Computed values

When Pd4Hf3Ge2Si2 in Immm is calculated with DFT-r2SCAN, the calculated electronic band gap E_g with SOC included is 0.00 eV.
When Sc4SiTe2S in P2/m is calculated with DFT-HSE06, the calculated electronic band gap E_g with SOC included is 0.00 eV.
When Hg2CuTlF8 in P-1 is calculated with DFT-r2SCAN, the calculated electronic band gap E_g with SOC included is 0.00 eV.
When BiAc3K4O8 in R-3m is calculated with DFT-HSE06, the calculated electronic band gap E_g with SOC included is 3.78 eV.
We ran DFT-r2SCAN on Y2NiAuC in P4/mmm and found that its calculated electronic band gap E_g with SOC included is 0.00 eV.
When GaInIrSr in R3m is calculated with DFT-r2SCAN, the calculated electronic band gap E_g with SOC included is 0.00 eV.
When Mn3I7Br in P3m1 is calculated with r2SCAN+U+rVV10, the calculated electronic band gap E_g with SOC included is 0.00 eV.
When VRuPt2 in P4/mmm is calculated with DFT-r2SCAN, the calculated electronic band gap E_g with SOC included is 0.00 eV.
We ran DFT-HSE06 on RuSn in Pm-3m and found that its calculated electronic band gap E_g with SOC included is 0.00 eV.
When PtCoGe4 in R-3m is calculated with DFT-r2SCAN, the calculated electronic band gap E_g with SOC included is 0.00 eV.
When SnZnSc in P63/mmc is calculated with DFT-r2SCAN, the calculated electronic band gap E_g with SOC included is 0.00 eV.
When Tl2O3 (Ia-3) is measured, the band gap is 1.4 eV (degenerate n-type). We ran DFT-r2SCAN on Tl2O3 in R-3c and found that its calculated electronic band gap E_g with SOC included is 0.00 eV.
We ran DFT-HSE06 on La4Sn3 in I-43d and found that its calculated electronic band gap E_g with SOC included is 0.00 eV.
We ran DFT-r2SCAN on Au7Mg in Fm-3m and found that its calculated electronic band gap E_g with SOC included is 0.00 eV.
We ran DFT-r2SCAN on Ir2RuCa4 in C2/m and found that its calculated electronic band gap E_g with SOC included is 0.00 eV.
We ran DFT-r2SCAN on SnPdPt2 in I-4m2 and found that its calculated electronic band gap E_g with SOC included is 0.00 eV.